PW91 gives the (100) surface of BiCuSeO (space group P4/nmm) (7.7 Å film) (remark: doubtful: it includes the strain energy of another functional's geometry) a γ_surf of 0.38 J/m^2. GGA-PBEsol predicts that the (10-11) surface of KSbO3 (space group R-3) (18.2 Å film) has a γ_surf of 0.66 J/m^2. r²SCAN gives a (1 0 0)-oriented surface of cristobalite-type BAsO4 (6.9 Å film) a γ_surf of 1.96 J/m^2. GGA-PBEsol gives a (11-20)-oriented surface of ScGaN2 (space group P3m1, trigonal) (10.1 Å film) a γ_surf of 1.41 J/m^2. PET-MAD-S 1.6 (machine-learned potential) predicts that a (0 1 0)-oriented surface of Na3In2CoO6 (space group C2/m, monoclinic) (14.1 Å film) has a γ_surf of 1.51 J/m^2. r²SCAN predicts that a (1 0 1)-oriented surface of anti-ThCr2Si2-type La2BiO2 (7.7 Å film) (remark: doubtful: it includes the strain energy of another functional's geometry) has a γ_surf of 0.87 J/m^2. GGA-PBE predicts that a (1 0 0)-oriented surface of TaNiAl2 (space group I-4m2, tetragonal) (3.7 Å film) (remark: doubtful: it includes the strain energy of another functional's geometry) has a γ_surf of 1.74 J/m^2. EAM (force field) gives a (10-10)-oriented surface of hcp Co (8.6 Å film) a γ_surf of 2.38 J/m^2. As measured, Co (β (HCP), P63/mmc) has a mean surface energy of 2.1 J/m². rVV10 gives a (0 0 1)-oriented surface of rutile-type MoO2 (4.0 Å film) (remark: doubtful: it includes the strain energy of another functional's geometry) a γ_surf of 1.73 J/m^2. PET-OMat-S (machine-learned potential) gives a (0 1 0)-oriented surface of PtPdGe2 (space group Pmc21, orthorhombic) (6.3 Å film) a γ_surf of 1.34 J/m^2. SevenNet-l3i5 (machine-learned potential) predicts that the (100) surface of KCdSb (space group P4/nmm) (7.2 Å film) has a γ_surf of 0.23 J/m^2. r²SCAN gives a (11-20)-oriented surface of HfZrCO (space group R3m, rhombohedral) (9.7 Å film) (remark: doubtful: it includes the strain energy of another functional's geometry) a γ_surf of 2.74 J/m^2. rigid-ion Morse (force field) predicts that a (0 1 0)-oriented surface of Sc2TiSiO7 (space group Cm, monoclinic) (8.8 Å film) has a γ_surf of 1.52 J/m^2. GGA-PBEsol gives a (10-10)-oriented surface of ZrSiC2 (space group P63mc, hexagonal) (14.2 Å film) a γ_surf of 1.05 J/m^2. GGA-PBEsol gives a (0 0 1)-oriented surface of NaLiV2O6 (space group C2/c, monoclinic) (10.7 Å film) a γ_surf of 0.37 J/m^2. GGA-PBEsol gives a (1 0 0)-oriented surface of Lu4S5O (space group C2, monoclinic) (19.6 Å film) a γ_surf of 0.69 J/m^2. revPBE predicts that a (0 0 1)-oriented surface of NaCl-type YBi (15.8 Å film) (remark: doubtful: it includes the strain energy of another functional's geometry) has a γ_surf of 0.39 J/m^2. r²SCAN predicts that a (1 0 0)-oriented surface of Ti2SiGe (space group C2/m, monoclinic) (4.4 Å film) (remark: doubtful: it includes the strain energy of another functional's geometry) has a γ_surf of 0.92 J/m^2. optB88-vdW predicts that the (101) surface of CuAl2-type Ta2Ni (space group I4/mcm) (9.6 Å film) (remark: doubtful: it includes the strain energy of another functional's geometry) has a γ_surf of 3.01 J/m^2. GGA-PBEsol gives a (0 1 0)-oriented surface of diaspore (HAlO2) (space group Pnma, orthorhombic) (4.3 Å film) a γ_surf of 1.82 J/m^2. When HAlO2 (boehmite, Cmcm) is measured, the mean surface energy is 0.5 J/m² (surface enthalpy). GGA-PBEsol predicts that a (0 0 1)-oriented surface of strontianite (SrCO3) (space group Pnma, orthorhombic) (12.6 Å film) has a γ_surf of 0.63 J/m^2. SevenNet-l3i5 (machine-learned potential) predicts that a (1 0 0)-oriented surface of Mg5ZnO6 (space group C2/m, monoclinic) (19.2 Å film) has a γ_surf of 0.83 J/m^2. r²SCAN predicts that the (100) surface of HfW (space group Cmmm) (10.0 Å film) (remark: doubtful: it includes the strain energy of another functional's geometry) has a γ_surf of 2.44 J/m^2. GGA-PBEsol predicts that a (0 1 0)-oriented surface of FeB-type HfSi (9.4 Å film) has a γ_surf of 2.10 J/m^2.